First-principles data

crystal; system; method; remark; result
PF2 on Rh(100); -; rev-vdW-DF2; this method missed its lab check; E_f [HF(g)/PH3(g)/H2(g) reference] -3.07 eV
CH2 on Ir(111) at an initial Cp coverage of 1.9 nm⁻²; 1.61 nm² of surface per periodic cell; RPBE//rev-vdW-DF2; "the same calculation in rev-vdW-DF2 missed its lab check on clean surfaces; an adsorbed state may be short-lived; the layer has a lower arrangement that the search missed"; ΔE_form (ref. CH4(g) and H2(g)) 1.29 eV